* BaAl2B2O7 in R32, #155, (0001)-plane biaxial strain: +3%: DFT (PBEsol) (remark: without LO-TO splitting) highest zone-center phonon 1236 cm⁻¹
* RbKHg2F6 in P4/mmm, #123: SevenNet-l3i5 (machine-learned potential) (remark: without LO-TO splitting) highest zone-center phonon 362 cm⁻¹
* hcp Ru in P63/mmc, +2.25% biaxial strain in the (0001) plane: PET-MAD-S 1.6 (machine-learned potential) (remark: without LO-TO splitting) highest zone-center phonon 236 cm⁻¹
* ScAlN2 in P3m1, #156: DFT (PBEsol) (remark: without LO-TO splitting) highest zone-center phonon 662 cm⁻¹
* antiperovskite Fe3GaC: PET-OMat-S (machine-learned potential) (remark: without LO-TO splitting) highest zone-center phonon 666 cm⁻¹
* GeSSe in P3m1, #156: DFT-LDA (remark: without LO-TO splitting) highest zone-center phonon 379 cm⁻¹
* hcp Mg in P63/mmc: DFT (PBEsol) (remark: without LO-TO splitting) highest zone-center phonon 251 cm⁻¹; vs experiment: highest zone-centre phonon 7.23 THz (hcp, 290 K, Γ3+ mode, from force-constant fit to measured phonon data)
* cubic nickel rhodite: SevenNet-l3i5 (machine-learned potential) (remark: not the ground state; without LO-TO splitting) highest zone-center phonon 603 cm⁻¹